According to HSE06, hexagonal B6Hf2Nb (P6/mmm, hexagonal) has a cell volume per atom of 9.5 Å³/atom.